DFT results

Q: What does ωB97M-V/SMD//B3LYP-D4 give for H3O⁺-assisted cleavage of the Ge–Si bond by HF in water for the GeH3-SiH3 cluster model of SiGe (3 further explicit waters, etchant at 1 mol/L, its parts already together, direct path with no adduct) (remark: this method missed its lab check)?
A: The ΔE_el(separated reactants → reactant complex) is -18.8 kJ mol⁻¹, the transition-state electronic energy relative to separated reactants, Ge-F bond making, Ge-Si scission and 3 H transfers is 143.9 kJ mol⁻¹ and the electronic energy of the exit-channel complex relative to the separated-reactant asymptote is -40.3 kJ mol⁻¹.